Compound & Symmetry & System & Method & Remark & Result \\
\hline
Mo(110) with 0.5 ML O in threefold hollows, (2×1) & - & band of the in-plane vibration of H bonded to three Mo (the lower in wavenumber of 2 such; one mode per cell) at the reacting site after the step H2O → OH* + H* (H2O dissociates at a bond to H), supercell cross-section 1.1 nm² & rev-vdW-DF2 & such values missed their lab check in r2SCAN+rVV10; the product may have lower forms & harmonic vibrational frequency 589 1/cm \\
α-cristobalite SiO2(101) with 4.9 single silanols per nm² & - & band of the O-H stretch of weakly hydrogen-bonded OH bonded to Si (the higher in wavenumber of 2 such; 2 modes per cell) at the reacting site before the step Zr-O-H* + HfCl4 → Zr-O-HfCl3* + HCl (earlier: ZrCl4 binds at O-H and loses Cl as HCl, then H2O replaces the grafted group's Cl with OH, releasing HCl (three times)), 1.6 nm² cell & rev-vdW-DF2 & such values missed their lab check in r2SCAN+rVV10 & intensity-weighted harmonic frequency ΣI_iω_i/ΣI_i 3622 1/cm \\
diamond-cubic germanium & Fd-3m, #227 & B–Li complex (B_{Ge}–Li_{i}), at the measured lattice, charge 0, C3v symmetry, local vibrational mode: the 4th highest of 4 & r2SCAN meta-GGA & may depend on the cell's size and k-points & harmonic frequency 355 1/cm; harmonic mode frequency ω (defect Li as ⁶Li instead of ⁷Li) 378 1/cm; mode wavenumber in the harmonic approximation (defect B as B-10 rather than B-11) 356 1/cm \\
amorphous InGaZnO4 surface model (OH coverage = 6.9 nm⁻²) & - & band of the bend of OH bonded to Ga and Mo (one mode per cell) at the reacting site before the step O-H* + O-MoO2Cl* → (O)2MoO2* + HCl (earlier: MoO2Cl2 binds at O-H and loses Cl as HCl), supercell cross-section 1.2 nm² & rev-vdW-DF2 & such values missed their lab check in r2SCAN+rVV10; one small patch, and a learned potential made the glass & harmonic vibrational frequency 878 1/cm \\
otherwise clean Si(111)-2×2 with adatoms & - & band of the Ge-H stretch of GeH bonded to three Si (one mode per cell) at the reacting site before the step H* + H* → H2(g) (at an adatom and the nearest rest atom (Si-H and Ge-H)), supercell cross-section 1.5 nm² & r2SCAN+rVV10 & - & harmonic vibrational frequency 2072 1/cm; anharmonic vibrational frequency in the Morse approximation 1993 1/cm; harmonic wavenumber after deuteration (H → D) 1474 1/cm \\
β-Si3N4(0001) with 6.0 NH2 and 6.0 NH per nm² & - & band of the bend of NH bonded to two Si (mixed with the antisymmetric Si-N stretch of NH bonded to two Si; the 2nd highest in wavenumber of 3 such; one mode per cell) at the reacting site after the step N-H* + B2H6 → N-B2H5* + H2, 1.5 nm² cell & r2SCAN+rVV10 & such values missed their lab check in r2SCAN+rVV10; the product may have lower forms & harmonic vibrational frequency 1149 1/cm; harmonic wavenumber after deuteration (H → D) 1004 1/cm \\
bare (111)-oriented Ir & - & gain peak (mostly the symmetric C-H stretch of CH2 bonded to two C) in the infrared difference spectrum (after less before, reacting groups only, field normal to the surface, 20 cm-1 line width) of the step Ru(EtCp)2 → C14H17Ru* + H* (Ru(EtCp)2 dissociates at a C-H bond of an ethyl's CH3), supercell cross-section 1.0 nm² & r2SCAN+rVV10 & such values missed their lab check in r2SCAN+rVV10; the product may have lower forms & harmonic vibrational frequency 2966 1/cm \\
molybdenite (molybdenum disulphide) & P6_3/mmc, #194 & vacancy–H complex (V_{S}–H_{i}), 2H polytype, at the measured lattice, charge +1, C3v symmetry, local vibrational mode: the 2nd highest of 2, 2-fold degenerate & DFT (PBEsol) & - & harmonic frequency 786 1/cm \\
monoclinic hafnia & - & C–Y complex (C_{O}–Y_{Hf}), charge +2, at a 3-fold site of O, C1 symmetry, local vibrational mode: the 2nd highest of 2, mainly a stretch of O-C & r2SCAN meta-GGA & its lab check passed, but had no case like this & harmonic frequency 897 1/cm; vibrational frequency in the harmonic approximation with the defect's C labelled as ¹³C rather than ¹²C 876 1/cm; harmonic frequency ω with an O atom 1.43 Å away from the defect's C labeled as ¹⁸O instead of ¹⁶O 883 1/cm \\
hexagonal lanthana & - & Hf–O complex (Hf_{La}–O_{i}), charge +1, at a 6-fold site of O, C1 symmetry, local vibrational mode: the only one found about its light atoms, mainly a stretch of O-O & HSE06 at r2SCAN's lattice & its lab check passed, but had no case like this & harmonic frequency 1005 1/cm \\
clean β-Ga2O3(010) surface & - & gain peak (mostly the umbrella of CH3 bonded to Si) in the infrared difference spectrum (after less before, reacting groups only, field normal to the surface, 20 cm-1 line width) of the step SiMe3(NMe2) → SiMe3* + NMe2*, supercell cross-section 1.4 nm² & r2SCAN+rVV10 & such values missed their lab check in r2SCAN+rVV10; the product may have lower forms & harmonic vibrational frequency 1272 1/cm \\
wurtzite gallium nitride & - & In–Si complex (In_{Ga}–Si_{Ga}), charge +1, C1 symmetry, local vibrational mode: the highest of 7, mainly a stretch of N-Si & PBEsol at r2SCAN's lattice & - & harmonic frequency 787 1/cm \\
bare (0001)-oriented Ru & - & band of the wag of H bonded to Ru and Si (the lower in wavenumber of 2 such; one mode per cell) at the reacting site before the step SiH3* → SiH2* + H* (earlier: SiH4 dissociates at its bond to H), supercell cross-section 1.0 nm² & rev-vdW-DF2 & such values missed their lab check in r2SCAN+rVV10; other bonds also changed, which the equation doesn't show & harmonic vibrational frequency 328 1/cm \\
zinc-blende indium phosphide & - & Mg–P complex (Mg_{In}–P_{In}), charge -1, C1 symmetry, local vibrational mode: the 6th highest of 14 found about its light atoms, mostly of atoms other than the defect's P and Mg, in a phonon gap & r2SCAN meta-GGA & its lab check passed, but had no case like this; further local modes may be missing & harmonic frequency 280 1/cm \\
hydroxyl-covered (0001) face of alpha-Al2O3 with 15.3 bridged OH groups/nm² & - & band of the bend of OH bonded to two Al (mixed with the bend of OH bonded to two Al and Hf; the 3rd highest in wavenumber of 3 such; one mode per cell) at the reacting site before the step O-H* + (O)2HfCl2* → (O)3HfCl* + HCl (earlier: HfCl4 binds at O-H and loses Cl as HCl, then the grafted group loses Cl as HCl to another O-H), supercell cross-section 1.4 nm² & rev-vdW-DF2 & such values missed their lab check in r2SCAN+rVV10 & harmonic vibrational frequency 813 1/cm \\